compound  space group  system  method  remark  result
TaSeS  R3m, #160  ordering with R3m symmetry, 40% of pairs unlike  rev-vdW-DF2  -  average DOS within approximately ±0.4 eV of the Fermi level 0.649 states/eV per atom; total energy with respect to the R3m configuration with 15% unlike-atom pairs -9.653 meV atom⁻¹
PrLi2In  Fm-3m  -  r²SCAN  -  volume 22.3 Å³/atom
NiRhTe  F-43m  -  WC  -  average DOS within approximately ±0.2 eV of the Fermi level 1.077 states/eV per atom; avg. Fermi velocity vF 3.820 10⁵ m/s
LiAlPb2O6  P-31m, #162  -  r²SCAN  -  theoretical smallest direct gap 0.373 eV
LiCo2IO6  R3, #146  -0.75% equibiaxial strain in (10-10)  HSE  doubtful: the k-points may have missed a band edge, or a crossing of bands  theoretical bandgap energy 2.15 eV
YGaI2Cl2  P-1, #2  -1% equibiaxial strain in (001)  r2SCAN+rVV10  -  mh* (harmonic average over directions) 0.749 m0; E_strain 0.605 meV atom⁻¹; ⟨σ∥⟩ (tension positive) -0.250 GPa
PdNi3Au3In3  P3m1  -0.8% biaxial strain in the (0001) plane  r2SCAN+rVV10  -  theoretical bandgap energy 0.00 eV
Sc4BSb2  I4/mmm, #139  -1% equibiaxial strain in (100)  SevenNet-0 (machine-learned potential)  -  volume 21.5 Å³/atom
Zr2TiS2Se4  P3m1, #156  +1% equibiaxial strain in (0001)  r2SCAN+D3(BJ)  -  E_strain 2.040 meV atom⁻¹; ⟨σ∥⟩ (tension positive) 1.430 GPa
K2Ag2CuPdS4  Cm, #8  -  MACE-MPA-0 (machine-learned potential)  -  E_f -0.44 eV atom⁻¹
ScAlPAs  Cm, #8  -  MS2  doubtful: it includes the strain energy of another functional's geometry  E_f -0.81 eV atom⁻¹
TiMnFe4  F-43m, #216  -  PET-OMat-S (machine-learned potential)  -  E_f -0.11 eV atom⁻¹